Simulation summary

r2SCAN run on monoclinic Al3 In1 S2 Si2 (C2, No. 5) finished: static k value = 12.6
TM run on rhombohedral Ir1 Lu2 Ni3 (R-3m, No. 166), in the unit cell of Sc2IrNi3 finished: density of states N(E) averaged over approximately E_F ± 0.2 eV = 0.852 states/eV per atom
vdW-DF3-opt2 run on monoclinic Br1 Cl2 Cs4 H1 (P2/m, No. 10) (remark: doubtful: it includes the strain energy of another functional's geometry) finished: E_f = -1.64 eV per atom
N12 run on orthorhombic Ag1 As1 Mg1 O4 (Cmcm, No. 63) (remark: doubtful) finished: directional harmonic mean hole mass ⟨1/m_h*⟩⁻¹ = 2.464 m_e
HSEsol run on tetragonal Ba1 Ni4 Si4 Sr3 (I4mm, No. 107), (100) biaxial strain, ε = +0.75% finished: density of states N(E) averaged over approximately E_F ± 0.4 eV = 0.507 states/eV per atom, energy difference ΔE with respect to the unstrained lattice = 0.609 meV atom⁻¹, mean in-plane stress σ_∥ (positive = tensile) = 0.542 GPa
rigid-ion Morse (force field) run on anatase TiO2 (I4_1/amd, No. 141), (100) biaxial strain, ε = +2% finished: energy difference ΔE with respect to the unstrained lattice = 7.624 meV atom⁻¹, mean in-plane stress σ_∥ (positive = tensile) = 5.034 GPa
r2SCAN run on tetragonal Sn1 Ta2 (I4/mmm, No. 139) (remark: without LO-TO splitting) finished: highest Γ-point phonon frequency = 197 cm^-1
PBEsol run on hexagonal N2 W1 Zr1 (P-6, No. 174) finished: single-crystal elastic constant C33 = 623.2 GPa, single-crystal elastic constant C44 = 167.7 GPa, VRH Poisson's ratio = 0.266, speed of sound (longitudinal, polycrystalline) = 6.869 km s⁻¹, S-wave velocity of the polycrystalline material = 3.877 km s⁻¹, Debye characteristic temperature from elastic data = 568.5 K
r2SCAN+SOC run on orthorhombic ordered Sc0.4Ga0.6N (Imm2, No. 44) finished: directional harmonic mean hole mass ⟨1/m_h*⟩⁻¹ = 1.015 m_e
HISS run on monoclinic Cd1 Cu2 Pb1 S1 Te3 (Cm, No. 8) finished: atomic volume = 28.3 Å³/atom
r2SCAN run on trigonal Ge4 Se1 Sn2 Te5 (P3m1, No. 156) finished: single-crystal elastic constant C13 = 18.69 GPa, single-crystal elastic constant C33 = 28.46 GPa, single-crystal elastic constant C44 = 23.93 GPa, VRH Poisson's ratio = 0.220, speed of sound (longitudinal, polycrystalline) = 3.126 km s⁻¹, S-wave velocity of the polycrystalline material = 1.873 km s⁻¹
HSE06 run on wurtzite-stannite Cu2CdSiSe4, +1% uniaxial strain parallel to [100] (remark: without LO-TO splitting) finished: highest Γ-point phonon frequency = 426 cm^-1
r2SCAN run on Cr3Fe3Ir2N2 (Fmmm) (remark: doubtful: the run may have ended in a false, metastable or unconverged electronic or spin state) finished: atomic volume = 11.8 Å³/atom
PET-MAD-S 1.6 (machine-learned potential) run on cubic Au1 La1 Y1 Zn1 (F-43m, No. 216) finished: E_f = -0.61 eV per atom
PBEsol run on cubic ordered Hf0.75Ti0.25C (Pm-3m, No. 221) finished: E_f = -0.94 eV per atom
PET-OMAD-S (machine-learned potential) run on tetragonal Al2 C1 O1 (P-4m2, No. 115), (001) biaxial strain, ε = +2% finished: mean phonon thermal conductivity κ_ph at a temperature of 300 K = 55.60 W/mK, lattice thermal conductivity κ_⊥ (normal to c) at room temperature = 62.35 W/mK, κ_ph ∥ c at room temperature = 42.08 W/mK, average lattice thermal conductivity of the isotopically pure crystal at room temperature = 55.68 W/mK
HSE06 run on Y6InSnC2 (Fm-3m) finished: atomic volume = 23.4 Å³/atom
HSE06 run on cubic Cd1 Pd1 Rh1 Zn1 (F-43m, No. 216) finished: density of states N(E) averaged over approximately E_F ± 0.2 eV = 0.149 states/eV per atom
r2SCAN+D3(BJ) run on Ba2TiOS3 (Immm) (remark: doubtful) finished: one-third of the trace of the high-frequency dielectric tensor = 7.208, directionally averaged long-wavelength refractive index = 2.685
PBEsol run on rhombohedral Cd1 O8 Pb2 Zn3 (R-3m, No. 166) finished: G_H = 33.66 GPa, polycrystalline Young's modulus (Hill) = 93.61 GPa, single-crystal elastic constant C11 = 199.8 GPa, single-crystal elastic constant C12 = 116.3 GPa, single-crystal elastic constant C13 = 106.5 GPa, single-crystal elastic constant C33 = 223.4 GPa
GFN1-xTB (tight binding) run on HfSi3C4 (Amm2), on the lattice of TiSi3C4 finished: calculated lowest direct bandgap = 1.317 eV
LDA run on orthorhombic B1 N1 (Fmm2, No. 42), [001], [010] shear strain component = +3.6% finished: energy difference ΔE with respect to the unstrained lattice = -0.135 meV atom⁻¹, shearing stress (τ) = -0.136 GPa
HSE06 run on monoclinic ordered Sn0.125Si0.375Ge0.5 (Pm, No. 6) finished: E_f = 0.06 eV per atom
PBEsol run on wurtzite ZnO (P63mc), +1.6% biaxial strain in the (10-10) plane finished: calculated energy gap = 0.64 eV; vs observed: unstrained ZnO (wurtzite, P63mc): band gap = 3.4 eV (300 K)
PBEsol run on orthorhombic Cr1 In2 O8 Sb1 (Cmmm, No. 65) (remark: without LO-TO splitting) finished: highest Γ-point phonon frequency = 749 cm^-1
PBEsol run on triclinic Cr1 Mo1 Ta4 Ti4 (P-1, No. 2), under biaxial strain of -3.6% in the (001) plane, other dimensions fixed finished: density of states N(E) averaged over approximately E_F ± 0.2 eV = 1.200 states/eV per atom, energy difference ΔE with respect to the unstrained lattice = 54.58 meV atom⁻¹, mean in-plane stress σ_∥ (positive = tensile) = -16.19 GPa
r2SCAN run on LaYTl2Te2S2 (P2/m) finished: density ρ = 6.019 g/cc, mean NN distance = 3.027 Å, lattice parameter a = 7.546 Å, lattice constant b = 4.318 Å, lattice parameter c = 8.424 Å, conventional-cell β = 106.1 deg
HSE06 run on cubic CdO2 (Pa-3, No. 205) finished: density ρ = 6.377 g/cc, mean NN distance = 1.744 Å, lattice parameter a = 5.318 Å, average distance from Cd to its 6 nearest neighbors = 2.316 Å; vs observed: a = 5.313 Å (cubic)
LDA run on B1 MgSe, +2.4% uniaxial strain parallel to [001] (remark: without LO-TO splitting) finished: highest Γ-point phonon frequency = 208 cm^-1
HSE06 run on LaZnGe (P-6m2) finished: density of states N(E) averaged over approximately E_F ± 0.4 eV = 0.488 states/eV per atom, highest phonon frequency at q = 0 for the cell used in the calculation = 239.9 cm^-1
PBEsol run on cubic Au3 In1 (Pm-3m, No. 221) (remark: without LO-TO splitting) finished: highest Γ-point phonon frequency = 139 cm^-1
PET-OMAD-S (machine-learned potential) run on tetragonal C3 Ge2 Si5 (I-4m2, No. 119), (001) biaxial strain, ε = +1.6% (remark: without LO-TO splitting) finished: highest Γ-point phonon frequency = 704 cm^-1